Calculated properties

According to r2SCAN on r2SCAN+rVV10 geometries, a surface W atom (bonded to H and 10 W, and to Si of the adsorbate; level with the adsorbate-free surface's top heavy atom) beside reacted SiH2Cl2 (split into SiH2 (on W) and 2 × Cl (on W)) on clean W(110) (coverage 0.88 × 10¹⁴ cm⁻²) (remark: other products may be lower) has a ground-state Bader charge of W of 0.12 e and a final-state Bader charge of W, including the core-hole charge of -0.53 e.